First-principles data

Q: What does HSE give for the Ge-S pair (Ge(Si)–S(O)) in α-quartz SiO2 (charge -1, spin 1/2, about C1 symmetry, nucleus: O with 1 Si at 1.59 Å and 1 Ge at 1.84 Å, 1.84 Å from the atom with the most spin) (remark: a lower, rearranged state exists)?
A: The ¹⁷O isotropic hyperfine coupling constant is -126 MHz, the ¹⁷O dipolar hyperfine coupling T (A∥ = a_iso + 2T) is -24.1 MHz, the C_Q(¹⁷O) is -4.51 MHz, the η_EFG is 0.82, the atomic spin population (Voronoi partitioning) is 0.150 electrons and the s-orbital spin population in the atom's PAW sphere is 0.014 electrons.

Task: estimate the r²SCAN result for a Pt interstitial (Pt(i)) in TiSi2 (space group Cmcm, No. 63).
Answer: Bader charge on Pt -3.29 e, magnetic moment on the Pt atom 0 μB, trace of the relaxation volume tensor 27.5 Å^3, d_min(Pt-Si) 2.25 Å and d_min(Pt-Ti) 2.79 Å